DFT results

crystal & method & rms vibrational amplitude of sodium along a single axis at T = 298 K [Å] & rms vibrational amplitude of oxygen along a single axis at T = 298 K [Å] \\
\hline
marcasite-type NaO$_2$ & r2SCAN & 0.147 & 0.154 \\